Computed values

Formula & Symmetry & Case & Method & Remark & Result \\
\hline
SnGe4Si9 & R3m & - & DFT-r2SCAN & - & density of states N(E) averaged over approximately E$_F$ ± 0.4 eV 0.066 states/eV per atom \\
tetragonal FePt$_5$Zn$_4$ & #123 & - & DFT-PBEsol & - & C$_{13}$ 176.7 GPa; C$_{33}$ 253.4 GPa; C$_{44}$ 95.68 GPa; largest single-site spin moment (m$_{max}$) 3.036 Bohr magnetons; Hill-averaged Poisson ratio 0.334; longitudinal sound speed in the polycrystalline material 4.487 km/s \\
Ti5MoRu4 & P4/mmm & (101) surface, 12.0 Å film & optPBE-vdW & - & calculated energy band gap 0.0 eV \\
trigonal ScGaAl$_2$O$_6$ & #164 & (10-10)-oriented surface, 5.4 Å thick & DFT-r2SCAN & - & electron affinity (EA) 3.8 eV \\
hexagonal Pd$_3$In & #194 & neutral vacant palladium site (VPd), Pd-rich limit, 24-atom supercell & DFT-HSE06 & doubtful: it includes the strain energy of another functional's geometry & defect formation enthalpy ΔH$_f$ 1.2 eV \\
Ta4Pt4Al3In & P-43m & - & DFT-r2SCAN & - & hole effective mass m$_h$* harmonically averaged over directions 0.244 m₀; VRH shear modulus G 85.02 GPa; polycrystalline Young's modulus (Hill) 221.4 GPa; TaPtAl–TaPtIn mixing energy (F-43m endmembers as reference) 4.273 meV atom⁻¹; Hill-averaged Poisson ratio 0.302; longitudinal sound speed in the polycrystalline material 4.886 km/s \\
MgZrN2 & I41/amd & (110) surface, 14.1 Å film & DFT (LDA) & doubtful: it includes the strain energy of another functional's geometry & γ$_{surf}$ 2.8 J m-2 \\
orthorhombic BaO$_6$Cl$_2$ & #43 & (010)-oriented surface, 13.3 Å thick & SevenNet-0 (machine-learned potential) & - & γ$_{surf}$ 0.2 J m-2 \\